{"formula": "Rb4HCl2Br", "sg": "#10", "case": "-1% axial strain in the [100] direction", "xc": "HSE06", "longest distance from Cl to its first shell of neighbours [Å]": 3.404, "mean transverse strain [%]": 0.305}
{"formula": "TeCl3", "sg": "Cm", "case": "at 4 GPa", "xc": "HSE06+D3", "longest distance from Cl to its first shell of neighbours [Å]": 2.653, "change in volume [%]": -22.64}
{"formula": "CH3Cl", "sg": "#36", "case": "external pressure of 6 GPa", "xc": "HSE06+D3", "longest distance from Cl to its first shell of neighbours [Å]": 1.759, "change in volume [%]": -26.92}
{"formula": "K4HClBr2", "sg": "P2/m", "case": "+2.25% biaxial strain in the (001) plane", "xc": "r2SCAN", "longest distance from Cl to its first shell of neighbours [Å]": 3.155, "strain normal to the (001) plane [%]": -2.174}
{"formula": "AsFCl2", "sg": "#8", "case": "external pressure of 3 GPa", "xc": "rVV10", "longest distance from Cl to its first shell of neighbours [Å]": 2.266, "change in volume [%]": -14.32}
{"formula": "LuMoO4Cl", "sg": "#2", "case": "biaxial ε_∥ = +1%, (001) plane", "xc": "r2SCAN", "longest distance from Cl to its first shell of neighbours [Å]": 2.687, "strain normal to the (001) plane [%]": -0.848}